DFT results

| Compound | System | Functional | Remark | Gibbs free energy of the fourth intermediate (adduct) relative to the separated reactants at 25 °C [kJ/mol] | Relative Gibbs energy of the post-reaction complex (25 °C, separated reactants as zero) [kJ/mol] |
|---|---|---|---|---|---|
| Si-N bond breaking by H3PO4(aq) in SiCN modeled as a SiF3-NHSi(CH3)3 cluster | 3 additional explicit water molecules, 1 M etchant, associative mechanism | ωB97M-V/SMD//B3LYP-D4 | this method missed its lab check | -32.5 | -61.6 |